We ran r²SCAN+SOC on Mg3SiO4F2 (#62) and found that its r2SCAN gap with the coupling is 6.12 eV.
We ran r²SCAN shifted to the HSE06 gap on UMn2Na3Se6 (#12) and found that its theoretical onset above band gap is 0.29 eV, its onset of direct absorption at 10 per μm is 1.76 eV, its direct absorption at 589 nm is 22 per μm and its efficiency of an ideal solar cell 0.5 μm thick by direct absorption is 24.8 %.
When PaPb3Na2Se6 (#12) is calculated with r²SCAN+rVV10, the energy above hull is 11 meV/atom, the cohesive energy is 4.00 eV/atom, the density is 6.87 g/cm³ and the formation energy with spin-orbit coupling is -1.055 eV/atom.
When Cr4OF11 (#5) is calculated with r²SCAN+U, the bulk over shear modulus is 0.99, the longitudinal sound speed is 5.48 km/s, the transverse sound speed is 3.60 km/s, the mean sound speed is 3.94 km/s, the Debye temperature is 521 K and the minimum lattice thermal conductivity is 1.4 W/(m K).
When SrCa2Sn3Te6 (C2/m) is calculated with r²SCAN+rVV10, the electron density of states mass is 0.38 m_e, the effective density of conduction states at 300 K is 5.8e+18 per cm³, the distance to the next conduction band is 0.19 eV, the hole mass is 0.32 m_e, the hole density of states mass is 0.29 m_e and the effective density of valence states at 300 K is 3.9e+18 per cm³.
When RbKSc2S4 (P-6m2) is calculated with DFT (r2SCAN), the distance to the next valence band is 0.00 eV.
We ran hybrid DFT (HSE06) on CeBaSe4 (#12) and found that its sizes of the largest moments within atomic spheres (Ce) is 0.92 μB.
We ran r²SCAN+U shifted to the HSE06 gap on Fe3LiCs2F12 (#166) and found that its onset of direct absorption at 1 per μm is 4.75 eV, its theoretical onset above band gap is 0.50 eV, its onset of direct absorption at 10 per μm is 5.74 eV, its direct absorption at 589 nm is 0.00 per μm and its efficiency of an ideal solar cell 0.5 μm thick by direct absorption is 0.0 %.
We ran DFT (r2SCAN) on PdCo4S8 (#12) and found that its interband ε2 (3 eV) is 11 and its interband ε2 (5 eV) is 6.3.
We ran DFT (r2SCAN) on Y2Ni3GaSn4 (P-4m2) and found that its electrons per atom (filled shells, Y 4d) is 2.1, its band centre from the Fermi level (filled shells, Y 4d) is -2.48 eV, its electrons per atom (filled shells, Ni 3d) is 9.0, its band centre from the Fermi level (filled shells, Ni 3d) is -1.86 eV, its electrons per atom (filled shells, Ga 4s) is 1.0 and its band centre from the Fermi level (filled shells, Ga 4s) is -7.56 eV.
We ran DFT (r2SCAN) on Ag5Li3F8 (#166) and found that its field gradient Vzz (Li) is 0.137 ×10²¹ V/m², its field gradient's asymmetry (Li) is 0.67, its quadrupole coupling size (Li) is 0.133 MHz and its highest NQR line (Li) is 0.071 MHz.
When VSc2Tl3S6 (#12) is calculated with DFT (r2SCAN), the hole mass (at 4° from the normal to the ab plane) is 0.20 m_e, the hole mass (at 4° from a) is 0.80 m_e and the hole mass (along b) is 1.2 m_e.